HSE06 on r2SCAN geometries run on amorphous ternary oxide containing gallium and zinc in a mole ratio of 5 to 1, O atom (bonded to 2 Ga and 1 Zn at 1.87 to 1.96 Å), quenched structure 8, no defects (remark: such values missed their lab check; a learned potential made the glass) finished: electric quadrupole coupling constant C_Q of the O-17 nucleus = 6.12 MHz
LAK on r2SCAN geometries run on amorphous Ga-Zn oxide (Ga:Zn = 2:1), O atom (bonded to 3 Ga; 2.96 Å from the defect) at an O vacancy holding two H (charge +2; as one H on metal and a hydroxyl; the missing O was bonded to 2 Ga and 1 Zn; nearest metals Ga at 1.8 Å, Ga at 1.9 Å, Zn at 3.2 Å, Ga at 3.4 Å and Ga at 3.5 Å) (remark: such values missed their lab check; a learned potential made the glass) finished: electric quadrupole coupling constant C_Q of the O-17 nucleus = 4.26 MHz
HSE06 on r2SCAN geometries run on non-crystalline In–Ga–Zn oxide with [In]:[Ga]:[Zn] = 2:3:1, O atom (bonded to 1 Ga and 2 Zn; to 1 Ga and 3 Zn without the defect; 3.55 Å from the defect) at interstitial H (charge -1; as a hydroxyl; nearest metals In at 2.3 Å, Ga at 2.5 Å, Ga at 2.6 Å, Ga at 2.7 Å and Zn at 3.0 Å) (remark: such values missed their lab check; a learned potential made the glass; metals trap two of the electrons, and in HSE06 such forms are almost never as stable as charge +1; includes a lasting rearrangement of the glass) finished: electric quadrupole coupling constant C_Q of the O-17 nucleus = 4.55 MHz
r²SCAN run on non-crystalline In–Ga–Zn oxide with [In]:[Ga]:[Zn] = 2:1:2, O atom (bonded to 1 In and 2 Ga; 3.55 Å from the defect) at an O vacancy (charge +2; the missing O was bonded to 1 In, 1 Ga and 2 Zn; nearest metals Ga at 2.1 Å, Zn at 2.4 Å, In at 2.6 Å, Zn at 2.8 Å and In at 3.1 Å) (remark: such values missed their lab check; a learned potential made the glass; includes a lasting rearrangement of the glass) finished: electric quadrupole coupling constant C_Q of the O-17 nucleus = 3.88 MHz, η_Q = 0.77
r²SCAN run on non-crystalline In–Ga–Zn oxide with [In]:[Ga]:[Zn] = 1:3:6, O atom (bonded to 1 Ga and 3 Zn; 2.86 Å from the defect) at an O vacancy holding one H (charge +1; as H on metal; the missing O was bonded to 2 Ga and 1 Zn; nearest metals Ga at 1.8 Å, Ga at 1.8 Å, Zn at 2.6 Å, Zn at 3.2 Å and Ga at 3.4 Å) (remark: such values missed their lab check; a learned potential made the glass; the sign means little, as η is near 1) finished: electric quadrupole coupling constant C_Q of the O-17 nucleus = -3.59 MHz, η_Q = 0.96
HSE06 on r2SCAN geometries run on amorphous ternary oxide containing indium and zinc in a mole ratio of 1 to 2, O atom (bonded to 1 In and 3 Zn; 3.37 Å from the defect) at an O vacancy holding two H (charge 0; as two H on metals; the missing O was bonded to 2 In and 1 Zn; nearest metals Zn at 1.8 Å, In at 1.9 Å, In at 2.4 Å, In at 3.1 Å and Zn at 3.6 Å) (remark: such values missed their lab check; a learned potential made the glass) finished: electric quadrupole coupling constant C_Q of the O-17 nucleus = 2.41 MHz
r²SCAN run on amorphous ternary oxide containing indium and gallium in a mole ratio of 1 to 2, O atom (bonded to 3 Ga at 1.87 to 1.91 Å), quenched structure 5, no defects (remark: such values missed their lab check; a learned potential made the glass) finished: electric quadrupole coupling constant C_Q of the O-17 nucleus = 5.81 MHz, η_Q = 0.04
HSE06 on r2SCAN geometries run on amorphous ternary oxide containing indium and gallium in a mole ratio of 1 to 1, O atom (bonded to 1 In and 2 Ga; 2.66 Å from the defect) at an O vacancy holding one H (charge +1; as H on metal; the missing O was bonded to 2 In and 2 Ga; nearest metals Ga at 1.6 Å, In at 2.2 Å, In at 2.3 Å, Ga at 2.6 Å and Ga at 3.6 Å) (remark: such values missed their lab check; a learned potential made the glass) finished: electric quadrupole coupling constant C_Q of the O-17 nucleus = 5.89 MHz